Simulation summary

V_O + 2 H near the a-Al2O3/a-InGaZn4O7 interface, 0.2 Å deep in a-Al2O3, measured from interface 1 / TASK (remark: one site in one model; shallow levels aren't counted; the passivant doesn't stay bonded at the defect; a nearby site is lower; a lower state of another sort isn't counted; its depth differs with its charge) / energetically favored charge state with the Fermi level at the top of the valence band of amorphous InGaZn4O7 4 e / stable charge q with the Fermi energy at the amorphous InGaZn4O7 conduction-band edge 0.00 e